Calculated properties

## InSc₂Y₂N₅ in I4/mmm, (110) surface plane, 9.5 Å slab
GGA-PBE results
electron affinity (EA): 2.67 eV

## NbTaY₂O₈ in C2, neutral antisite Nb on the Y sublattice (site 1 of 2), 24-atom supercell, referenced to the pure elements
GGA-PBEsol results
energy of formation: 5.43 eV